Simulation summary

Q: What does ωB97M-V/C-PCM//B3LYP-D4 give for the aqueous cleavage of the Zn-O bond of Zn(OH)(H2O)2-OIn(OH)2(H2O) (a cluster model of an oxide of In, Ga, Zn or Sn, such as IGZO or ITO) by HF (3 further explicit waters, etchant at 1 mol/L, a path on which the metal first binds the new group) (remark: this method missed its lab check; the change with temperature is unreliable; the metal has fewer neighbors than in many solids, so may react far more easily than its film; the metal may hold too few waters; ωB97M-V's barriers on metals are below measured ones; forms with a further bridge, which can be much lower, were left out)?
A: The log10 of the per-bond transition state theory rate in s⁻¹ at 80 °C in 1 M etchant is 6.5.

Task: estimate the r²SCAN-D4/SMD//B3LYP-D4 result for the aqueous cleavage of the Si-Ge bond of SiH2(GeH3)-GeH3 (a cluster model of SiGe) by two HF (3 further explicit waters, etchant at 1 mol/L, its parts already together, direct path with no adduct) (remark: this method missed its lab check; the change with temperature is unreliable; ωB97M-V's barriers for Ge and SiGe are far above those from measured etch rates).
Answer: per-bond log10 TST rate (rate in s⁻¹) for 1 M preassociated etchant at T = 80 °C -4.3